First-principles data

According to PBEsol ΔSCF on r2SCAN+rVV10 geometries, a surface Ti atom (bonded to 5 O, and to Cl of the adsorbate; 0.8 Å below the adsorbate-free surface's top heavy atom) beside intact adsorbed SiMe3Cl on bare anatase TiO2(101) (coverage 0.86 per nm²) (remark: its lab check passed, but had no case like this; at best metastable, as a reacted form is lower; less sure for a transition metal in a compound) has a binding energy offset of the titanium 2p3/2 photoemission peak from the substrate's own peak of -0.06 eV.